DFT results

[r²SCAN] Ti₂CoRhSb₂ (space group Pm): electron effective mass for density of states calculations = 2.5 m₀, 300 K effective density of conduction-band states NC = 9.8e+19 cm⁻³, energy difference between the first and second conduction bands = 0.15 eV, hole mass = 1.4 m₀, valence band DOS mass = 2.2 m₀, valence band effective density of states Nv at 300 K = 7.9e+19 cm⁻³
[r2SCAN+U] CaNi₃(CO₃)₄ (space group R32): electron effective mass for density of states calculations = 5.9 m₀, 300 K effective density of conduction-band states NC = 3.6e+20 cm⁻³, ΔE to next CB (same spin) = 0.02 eV, energy separation to the opposite-spin conduction band minimum = 0.17 eV, hole mass = 2.7 m₀, valence band DOS mass = 2.1 m₀
[r2SCAN+rVV10] RbInPu₂Br₈ (space group P2/m): electron effective mass for density of states calculations = 17 m₀, 300 K effective density of conduction-band states NC = 1.8e+21 cm⁻³, ΔE to next CB (same spin) = 0.00 eV, valence band DOS mass = 27 m₀, valence band effective density of states Nv at 300 K = 3.6e+21 cm⁻³, separation of the two highest valence bands in the VBM spin channel = 0.00 eV
[r²SCAN] Y3Sc2Al3O12 (space group Ia-3d): electron effective mass for density of states calculations = 0.97 m₀, 300 K effective density of conduction-band states NC = 2.4e+19 cm⁻³, energy difference between the first and second conduction bands = 0.16 eV, hole mass = 3.6 m₀, valence band DOS mass = 2.9 m₀, valence band effective density of states Nv at 300 K = 1.2e+20 cm⁻³
[r²SCAN] La₂MgS₄ (space group I4̄2d): electron effective mass for density of states calculations = 1.5 m₀, 300 K effective density of conduction-band states NC = 4.6e+19 cm⁻³, energy difference between the first and second conduction bands = 0.10 eV, hole mass = 1.0 m₀, valence band DOS mass = 3.1 m₀, valence band effective density of states Nv at 300 K = 1.4e+20 cm⁻³
[r2SCAN+U] K4Co(PO4)2 (space group C2/m): electron effective mass for density of states calculations = 18 m₀, 300 K effective density of conduction-band states NC = 1.9e+21 cm⁻³, ΔE to next CB (same spin) = 0.84 eV, energy separation to the opposite-spin conduction band minimum = 1.40 eV, hole mass = 6.0 m₀, valence band DOS mass = 6.0 m₀
[r2SCAN+rVV10] C₅H₄LiNO₃S (space group P1̄): electron effective mass for density of states calculations = 9.0 m₀, 300 K effective density of conduction-band states NC = 6.8e+20 cm⁻³, energy difference between the first and second conduction bands = 0.00 eV, hole mass = 26 m₀, valence band DOS mass = 15 m₀, valence band effective density of states Nv at 300 K = 1.5e+21 cm⁻³
[r2SCAN+rVV10] BaSe₂S (space group P4̄2₁m): electron effective mass for density of states calculations = 0.84 m₀, 300 K effective density of conduction-band states NC = 1.9e+19 cm⁻³, energy difference between the first and second conduction bands = 0.17 eV, hole mass = 2.1 m₀, valence band DOS mass = 3.6 m₀, valence band effective density of states Nv at 300 K = 1.7e+20 cm⁻³
[r2SCAN+rVV10] Al(NH₃)₃Cl₃ (space group P1̄): electron effective mass for density of states calculations = 0.41 m₀, 300 K effective density of conduction-band states NC = 6.7e+18 cm⁻³, energy difference between the first and second conduction bands = 1.17 eV, hole mass = 6.1 m₀, valence band DOS mass = 6.5 m₀, valence band effective density of states Nv at 300 K = 4.1e+20 cm⁻³
[r2SCAN+rVV10] Bi₅O₇Br (space group Cmce): electron effective mass for density of states calculations = 1.6 m₀, 300 K effective density of conduction-band states NC = 5e+19 cm⁻³, energy difference between the first and second conduction bands = 0.03 eV, hole mass = 2.3 m₀, valence band DOS mass = 3.4 m₀, valence band effective density of states Nv at 300 K = 1.6e+20 cm⁻³
[r2SCAN+rVV10] Rb2BaThSe4 (space group P2/m): electron effective mass for density of states calculations = 0.89 m₀, 300 K effective density of conduction-band states NC = 2.1e+19 cm⁻³, energy difference between the first and second conduction bands = 0.77 eV, hole mass = 1.1 m₀, valence band DOS mass = 1.6 m₀, valence band effective density of states Nv at 300 K = 5.3e+19 cm⁻³
[r²SCAN] RbH₅ (space group C2/m): electron effective mass for density of states calculations = 1.3 m₀, 300 K effective density of conduction-band states NC = 3.7e+19 cm⁻³, energy difference between the first and second conduction bands = 2.12 eV, hole mass = 1.1 m₀, valence band DOS mass = 2.7 m₀, valence band effective density of states Nv at 300 K = 1.1e+20 cm⁻³
[r2SCAN+rVV10] Li₃Ca₃Bi₂Sb (space group P6̄2m): electron effective mass for density of states calculations = 0.42 m₀, 300 K effective density of conduction-band states NC = 6.8e+18 cm⁻³, energy difference between the first and second conduction bands = 0.77 eV, hole mass = 0.37 m₀, valence band DOS mass = 0.47 m₀, valence band effective density of states Nv at 300 K = 8.1e+18 cm⁻³
[r2SCAN+rVV10] SiBr4 (space group P21/c): electron effective mass for density of states calculations = 0.85 m₀, 300 K effective density of conduction-band states NC = 2e+19 cm⁻³, energy difference between the first and second conduction bands = 0.11 eV, hole mass = 4.7 m₀, valence band DOS mass = 5.1 m₀, valence band effective density of states Nv at 300 K = 2.9e+20 cm⁻³
[r²SCAN] Li2SeO4 (space group R-3): electron effective mass for density of states calculations = 0.73 m₀, 300 K effective density of conduction-band states NC = 1.6e+19 cm⁻³, energy difference between the first and second conduction bands = 0.93 eV, hole mass = 8.4 m₀, valence band DOS mass = 8.4 m₀, valence band effective density of states Nv at 300 K = 6.1e+20 cm⁻³
[r2SCAN+rVV10] C₁₉H₂₅NO₈ (space group P1): electron effective mass for density of states calculations = 4.9 m₀, 300 K effective density of conduction-band states NC = 2.7e+20 cm⁻³, energy difference between the first and second conduction bands = 0.71 eV, valence band DOS mass = 17 m₀, valence band effective density of states Nv at 300 K = 1.7e+21 cm⁻³, energy separation between the two highest valence bands = 0.43 eV